{"formula": "ZnSrGe2O6", "sg": "No. 15", "xc": "r2SCAN", "theoretical density [g cm⁻³]": 4.53}
{"formula": "RhNi3Ca2Sb4", "sg": "No. 115", "xc": "r2SCAN", "theoretical density [g cm⁻³]": 6.99}
{"formula": "CuRh2Sb", "sg": "No. 225", "xc": "r2SCAN", "remark": "elastically unstable", "theoretical density [g cm⁻³]": 11.1}
{"formula": "TiBiSr2O6", "sg": "No. 148", "xc": "r2SCAN", "theoretical density [g cm⁻³]": 6.40}
{"formula": "AgGaTeS", "sg": "I212121", "xc": "r²SCAN+rVV10", "theoretical density [g cm⁻³]": 5.55}
{"formula": "Y2La7", "sg": "No. 189", "xc": "r2SCAN", "theoretical density [g cm⁻³]": 5.72}
{"formula": "AlFe7", "sg": "No. 225", "xc": "r2SCAN", "remark": "elastically unstable", "theoretical density [g cm⁻³]": 7.12}
{"formula": "VBaSe2S", "sg": "No. 38", "xc": "r2SCAN", "theoretical density [g cm⁻³]": 5.12}
{"formula": "tetragonal Rb2TeI6", "sg": "P4/mnc", "xc": "r²SCAN+rVV10", "theoretical density [g cm⁻³]": 4.59}
{"formula": "ZnRu6V5", "sg": "No. 71", "xc": "r2SCAN", "theoretical density [g cm⁻³]": 9.62}
{"formula": "Ga7In", "sg": "No. 139", "xc": "r2SCAN", "theoretical density [g cm⁻³]": 6.59}
{"formula": "Fe5Mn5Si6", "sg": "No. 38", "xc": "r2SCAN", "theoretical density [g cm⁻³]": 6.24}
{"formula": "Sr8P5F", "sg": "I-4", "xc": "r²SCAN+rVV10", "theoretical density [g cm⁻³]": 3.78}
{"formula": "SnGa8In3", "sg": "No. 156", "xc": "r2SCAN", "theoretical density [g cm⁻³]": 6.72}
{"formula": "AgYSrSeS2", "sg": "No. 63", "xc": "r2SCAN", "remark": "elastically unstable", "theoretical density [g cm⁻³]": 4.85}
{"formula": "In7Bi", "sg": "Fm-3m", "xc": "r2SCAN", "remark": "elastically unstable", "theoretical density [g cm⁻³]": 7.68}
{"formula": "GaIrB", "sg": "No. 63", "xc": "r2SCAN", "theoretical density [g cm⁻³]": 12}
{"formula": "Al2Pd9V", "sg": "No. 123", "xc": "r2SCAN", "theoretical density [g cm⁻³]": 10.2}
{"formula": "ThI2Cl2", "sg": "No. 12", "xc": "r²SCAN+rVV10", "remark": "elastically unstable", "theoretical density [g cm⁻³]": 4.89}
{"formula": "CuAg3Se2", "sg": "No. 72", "xc": "r2SCAN", "theoretical density [g cm⁻³]": 7.41, "experimental value": "Ag1.5Cu0.5Se (alloy, fcc, Fm-3m): density 7.95 g/cm³ (523 K, X-ray diffraction)"}
{"formula": "Cu2BaSb2", "sg": "No. 139", "xc": "r2SCAN", "theoretical density [g cm⁻³]": 7.10}
{"formula": "Ba3Sb2F", "sg": "No. 63", "xc": "r²SCAN+rVV10", "theoretical density [g cm⁻³]": 5.43}
{"formula": "FeZnMg30O32", "sg": "No. 123", "xc": "r²SCAN+U", "theoretical density [g cm⁻³]": 3.79}
{"formula": "CuDyAs2", "sg": "No. 129", "xc": "r2SCAN", "theoretical density [g cm⁻³]": 8.41}